Calculated properties

formula & space group & system & method & remark & result & experimental value \\
\hline
B-tantalum(V) oxide & - & - & r2SCAN & - & net spin moment 0.00 μB/atom & - \\
Zr$_9$Ta$_3$Pd$_{32}$Al$_{14}$ & R3m & interstitial C & r2SCAN & - & C binding energy (one added atom) 2.07 eV; V(host + one C atom) − V(host) -0.3 Å^3; M$_{tot}$(host cell + one C atom) − M$_{tot}$(host cell) 0.00 μ_B & - \\
CaMgMo$_6$Se$_8$ & P$\bar{1}$ & - & HSE06 & - & calculated E$_g$ 1.78 eV & - \\
Ba$_6$Y$_6$RhPd$_{24}$Zn$_8$ & R3m & - & r2SCAN & - & incompressibility 85 GPa & - \\
NaScSe$_2$ & R$\bar{3}$m & - & r²SCANh & - & calculated E$_g$^dir 2.97 eV; calculated SOC-corrected band gap 2.10 eV; theoretical density 4.09 g cm⁻³; E$_{compound}$ − E$_{competing}$ phases -141 meV atom⁻¹ & - \\
vanadyl arsenate & P4/nmm & - & r²SCAN+rVV10 & - & net spin moment 0.00 μB/atom & - \\
CuNi$_3$Te$_4$ & C2/m & - & r²SCAN+rVV10 & - & elastic shear modulus 32 GPa; E 87 GPa & - \\
chalcopyrite copper indium telluride & - & - & r2SCAN & - & elastic shear modulus 22 GPa; E 57 GPa & Young's modulus 64 GPa (chalcopyrite, ultrasound) \\
La$_2$ZrO$_5$ & Pnma & - & HSE06 & - & calculated E$_g$^dir 5.26 eV; theoretical density 5.99 g cm⁻³; E$_{compound}$ − E$_{competing}$ phases 21 meV atom⁻¹ & - \\
Ge$_5$O(AsO$_4$)$_6$ & R$\bar{3}$ & - & r2SCAN & - & V/N 14.1 Å³ per atom & - \\
Nd$_2$Ti$_3$O$_9$ & Cm & (010) surface plane & r2SCAN & - & surface energy per unit area 2.89 J m-2 & - \\
Ag8Mn7ThF48 & P-1 & - & r²SCAN+U & - & theoretical density 4.69 g cm⁻³; E$_{compound}$ − E$_{competing}$ phases 22 meV atom⁻¹ & - \\
Ag$_{15}$Sn$_7$TcBSe$_8$S$_{16}$ & P1 & - & r²SCAN+rVV10 & - & heat of formation -0.25 eV per atom & - \\
NbGa$_3$ & I4/mmm & - & r2SCAN & - & calculated E$_g$ 0.00 eV & - \\
RaAgBiTe$_3$ & Cmcm & - & r²SCAN+rVV10 & - & V/N 33.7 Å³ per atom & - \\
K$_7$AsS$_2$ & Cmcm & - & HSE06+D3 & - & calculated E$_g$^dir 1.56 eV; calculated SOC-corrected band gap 1.50 eV; theoretical density 2.23 g cm⁻³; E$_{compound}$ − E$_{competing}$ phases 12 meV atom⁻¹ & - \\
KPt$_4$Si$_4$ & I422 & - & r2SCAN & - & V/N 18.1 Å³ per atom & - \\
Ca$_3$MgCdO$_5$ & Cm & - & HSE06 with spin-orbit coupling where it matters, over all directions & - & average electron effective mass 0.39 mₑ & - \\
CaY5RuIr3Ge2Si4 & Cm & - & r2SCAN & - & heat of formation -1.02 eV per atom & - \\
wurtzite aluminium phosphide & P6$_3$mc & Mg replacing Al & a hydrogen-like model (on r²SCAN's band mass) & a hydrogen-like estimate & E$_A$ − E$_V$ of the dopant 0.13 eV; ionisation energy of the defect's deepest level with respect to the closer band edge 0.13 eV & - \\
Pd$_{16}$Se$_3$ & C222 & - & r2SCAN & - & V/N 17.0 Å³ per atom & - \\
PrPt5 & P6/mmm & - & r2SCAN & - & incompressibility 199 GPa & - \\
WTeSe & R3m & - & r²SCAN+rVV10 & - & net spin moment 0.00 μB/atom & - \\
ordered GaSb$_{0.25}$As$_{0.25}$P$_{0.5}$ & Pmn2$_1$ & - & r²SCAN+rVV10 & - & incompressibility 75 GPa & - \\